Calculated properties

Task: estimate the rev-vdW-DF2//r2SCAN+rVV10 result for the reaction O-H* + Ti(OMe)4 → O-Ti(OMe)3* + MeOH (first ligand exchange) on (101) face of α-cristobalite (SiO<sub>2</sub>) bearing 4.9 single silanols (≡Si–OH) per square nanometre (A<sub>cell</sub> = 1.63 nm²) (remark: r2SCAN+rVV10 missed its lab check on barriers).
Answer: energy barrier relative to the adsorbed reactants 0.01 eV, TS energy relative to isolated reactants -0.91 eV, transition-state energy relative to the adsorbed products 0.48 eV and overall ΔE‡ including the desorption step (greatest rise from any state to any that follows it) 0.77 eV

Q: What does RPBE//r2SCAN+rVV10 give for the etch step Br2(g) → Br (on a further Ge) + Br (on the site's neighbour Ge and the site's own Ge), with the surface's Ge-Ge (the named bond) parted (the first reaction of Br2 near the Ge-Ge back bond of (*Ge)2(*GeBr)GeBr) on (2×1) Ge(100) with one bromine atom chemisorbed on each atom of the surface dimers (A<sub>cell</sub> = 1.28 nm²) (remark: r2SCAN+rVV10 missed its lab check on barriers; a higher saddle may lie on the way; another bond may react more easily)?
A: The activation barrier relative to the adsorbed reactants is 2.07 eV, the TS energy relative to isolated reactants is 2.19 eV, the activation energy of the reverse reaction is 0.97 eV and the largest energy rise from any state to a later one on the reaction profile (overall barrier) is 2.19 eV.

Q: What does RPBE//r2SCAN+rVV10 give for the etch step (*Si)2(*SiBr)SiBr + H(g) → (*Si)(*SiBr)SiHBr + *Si• (H• breaking the Si-Si back bond) on (2×1) Si(100) with Br on every dimer atom, one each (1.18 nm² slab cell) (remark: r2SCAN+rVV10 missed its lab check on barriers; semilocal DFT tends to lower or remove radicals' barriers; the saddle may be that of another motion)?
A: The activation barrier relative to the adsorbed state is 0.14 eV, the transition state energy with respect to the separated reactants is 0.22 eV, the E<sub>a</sub>,rev is 0.72 eV and the effective activation energy E<sub>a</sub>,eff (largest uphill climb from any state to a later one) is 0.22 eV.

Task: estimate the r2SCAN+rVV10 result for the reaction O-H* + AlMe3 → O-AlMe2* + CH4 (first ligand exchange) on Si0.5Ge0.5(100), with OH on each dimer's Si and H on its Ge, on alternate sides of the row (1.22 nm² cell) (remark: this method missed its lab check on barriers; one random arrangement of the alloy).
Answer: activation barrier relative to the adsorbed state 0.57 eV, E<sub>TS</sub> relative to separated reactants -0.83 eV and barrier for the back reaction of the adsorbed products 1.50 eV

Q: What does rev-vdW-DF2//r2SCAN+rVV10 give for the etch step *OH + *OH → *O + H2O(g) (H2O forming from OH and a neighbouring OH; once the site has reacted with 2 HF) on bare monoclinic HfO2(-111) (1.31 nm² cell) (remark: not checked against measurements; a higher saddle may lie on the way; the initial surface may have a lower form; the reference surface relaxed to a lower form; the saddle covers only a later part of the step)?
A: The activation energy E<sub>a</sub> is 1.60 eV.

Q: What does HSE06-D3(BJ)//r2SCAN+rVV10 give for the reaction Al-N-H* + AlMe3 → Al-N-AlMe2* + CH4 (next cycle's ligand exchange; following N-H* + AlMe3 → N-AlMe2* + CH4 and then N-AlMe2* + NH3 → N-AlMe(NH2)* + CH4 and then N-AlMe(NH2)* + NH3 → N-Al(NH2)2* + CH4; the grafted Al is bonded to one N and two NH2 of the surface) on β-Si<sub>3</sub>N<sub>4</sub>(0001) with NH<sub>2</sub> at 6.0 × 10¹⁴ cm⁻² and NH at 6.0 × 10¹⁴ cm⁻² (A<sub>cell</sub> = 1.50 nm²) (remark: r2SCAN+rVV10 missed its lab check on barriers; other bonds change too)?
A: The energy barrier relative to the adsorbed reactants is 1.12 eV, the TS energy relative to isolated reactants is -0.71 eV and the transition-state energy relative to the adsorbed products is 1.87 eV.

Q: What does ωB97M-V//r2SCAN+rVV10 give for the reaction C2H5* + H* → C2H6(g) (recombinative desorption) at two bonded surface atoms (Ga-C2H5 and As-H) on otherwise clean (110)-oriented GaAs surface (in-plane supercell area 1.35 nm²) (remark: r2SCAN+rVV10 missed its lab check on barriers; a higher saddle may lie on the way)?
A: The reaction barrier is 1.74 eV and the barrier for the back reaction of the adsorbed products is 2.12 eV.

Task: estimate the rev-vdW-DF2//r2SCAN+rVV10 result for the ligand transfer O* + SiF4 → O-SiF3* + F*, which hands F to a top Zr atom (originally bonded to 6 O) on clean m-ZrO<sub>2</sub>(-111) (1.33 nm² slab cell) (remark: not checked against measurements; a higher saddle may lie on the way; the saddle covers only a later part of the step).
Answer: activation barrier relative to the adsorbed state 0.08 eV and transition state energy with respect to the separated reactants -1.50 eV

Task: estimate the rev-vdW-DF2//r2SCAN+rVV10 result for the etch step NF3(g) → F (on 1 W) + NF2 (on 1 O) (NF3 breaking its N-F bond) on clean m-WO<sub>3</sub>(001) (1.08 nm² slab cell) (remark: not checked against measurements).
Answer: activation barrier relative to the adsorbed state 0.62 eV, transition state energy with respect to the separated reactants 0.31 eV, E<sub>a</sub>,rev 0.85 eV and effective activation energy E<sub>a</sub>,eff (largest uphill climb from any state to a later one) 0.62 eV

Q: What does rev-vdW-DF2//r2SCAN+rVV10 give for the reaction F* + H* → HF(g) (recombinative desorption) at two bonded surface atoms (Si-F and C-H) on (11-20)-oriented 4H-SiC with an otherwise H-saturated surface (A<sub>cell</sub> = 1.07 nm²) (remark: r2SCAN+rVV10 missed its lab check on barriers)?
A: The energy barrier is 3.70 eV, the transition-state energy relative to the adsorbed products is 0.06 eV and the overall ΔE‡ including the desorption step (greatest rise from any state to any that follows it) is 4.25 eV.

Q: What does RPBE//r2SCAN+rVV10 give for the reaction SiH3* + H* → SiH2* + H2(g) (elimination from an adsorbed fragment; the group's H leaves with the other site's H) at two bonded surface atoms (In-H and N-SiH3) on otherwise clean InN(10-10) (1.61 nm² cell) (remark: not checked against measurements; no saddle was found)?
A: The reaction barrier is 1.73 eV.